GGA-PBEsol gives the (110) face of Ir3MgNb2 (P4/mmm) (6.2 Å thick layer) an E_vac − E_F of 4.5 eV.